{"formula": "the reaction MoO(Cp)* → MoO* + (Cp)* on Mo(110)", "xc": "rev-vdW-DF2", "r(Mo···C) of the scissile bond in the transition structure [angstrom]": 2.68, "ν_imag of the transition state (magnitude, slab frozen) [1/cm]": 71, "net adsorbate charge at the transition state from Bader analysis [e]": -1.63, "ΔZPE‡ (forward) [eV]": -0.05}